ZnTa₄In₅ intermetallic (P4/mmm, #123)
functional: vdW-DF3-opt2
N(E) within ~0.2 eV of E_F: 0.559 states/eV per atom

MgHgPb2As4 (I-4)
functional: DFT-r2SCAN
cell volume per atom: 30 Å³ per atom

Ba4NiSbO8 (Cmmm)
functional: PBEsol+DMFT
max. long-lived d moment (PM state): 1.051 Bohr magnetons
maximum equal-time d-shell moment: 1.390 Bohr magnetons

Ti₂V₃Cu intermetallic (R-3m, #166)
functional: DFT (LDA)
calculated bandgap: 0.0 eV

Lu₃As₂Se (P-3m1, #164)
functional: DFT-PBEsol
formation enthalpy: -1.6 eV/atom

CeCu₂Al₃ intermetallic (P6/mmm, #191)
functional: DFT-HSE06
calculated bandgap: 0.0 eV

Y2CoNi4Si3 (P-4m2), at 4 GPa
functional: TASK
N(E) within ~0.2 eV of E_F: 0.546 states/eV per atom
spin polarisation near the Fermi level: -18.31 %
max. atomic spin moment m_s: 1.985 Bohr magnetons

magnesium beryllium cadmium selenide Mg₂BeCd₃Se₆ (P3m1, #156)
functional: DFT-PBEsol
formation enthalpy: -0.8 eV/atom